Simulation summary

At the PBE0-D3(BJ)//ωB97X-D3(BJ) level, the gas-phase electron-impact dissociative ionization RuH + e⁻ → H⁺ + Ru + 2e⁻ (remark: not checked against measurements; an atom's spin-orbit lowering may be too small) shows a 0 K thermochemical threshold energy of 16.20 eV.
At the ωB97M-V//ωB97X-D3(BJ) level, the gas-phase dissociative ionization e⁻ + SiPh(OMe)3 → Si(OMe)3⁺ + Ph + 2 e⁻ (remark: not checked against measurements) shows a 0 K thermochemical threshold energy of 10.63 eV.
According to B2GP-PLYP-D3(BJ)//ωB97X-D3(BJ), the gas-phase EI fragmentation pathway Co(CO)(NO)(PF3) + e⁻ → [Co(CO)(NO)]⁺ + PF3 + 2e⁻ (remark: not checked against measurements) has a 0 K thermochemical threshold energy of 8.51 eV.
At the r2SCAN-D4//ωB97X-D3(BJ) level, the gas-phase dissociative ionization e⁻ + InCl2(OPh) → InCl(OPh)⁺ (rearranged) + Cl + 2 e⁻ (remark: not checked against measurements) shows a 0 K thermochemical threshold energy of 11.11 eV.